First-principles data

At the DFT (r2SCAN) level, BiSb3Si6S18 [P3] shows an average electron effective mass of 0.86 m0. According to DFT (PBEsol), Cu4TiTe4 [I-42m] has an average electron effective mass of 0.80 m0. At the HSE06+D3(BJ) level, a 2D form of ThNAt [P4/nmm] (3 layers) shows an average electron effective mass of 0.46 m0. At the DFT-LDA level, HfSnGe2O8 [Cmmm] shows an average electron effective mass of 0.29 m0.